Crystal, Symmetry, Case, Method, Result
In2GaBP4, Pm, +3% shear strain between [010] and [001], HSE06@PBE, calculated direct band gap 0.801 eV
BeTa2, I4/mcm, -, GGA-PBEsol, "DOS within ~0.2 eV of EF 0.683 states/eV per atom; Drude ħω_p (rms average over x, y and z) 4.400 eV; Drude ħω_p (ab-plane component) 3.919 eV; ħω_p,c 5.231 eV; direction-averaged ρλ 10.24 10⁻¹⁶ Ω m²; in-plane ρ0 × λ (⊥ c) 13.28 10⁻¹⁶ Ω m²"
Ba3HfTi2O9, Pmm2, -, GGA-PBE, CBM effective mass 0.82 m_0
Cd7S6Se, R3m, -1% biaxial strain in the (0001) plane, Stillinger-Weber (force field), strain energy 2.155 meV atom⁻¹; average in-plane stress (tensile positive) -1.386 GPa